DFT results

Q: What does PET-OMat-S+D3(BJ) (machine-learned potential) give for Hf1 S4 Sn1 in P3m1 (ε_[1-100] = +1.5%, uniaxial)?
A: The min. optical phonon freq. at Γ (imag. as negative) is 17.33 cm-1.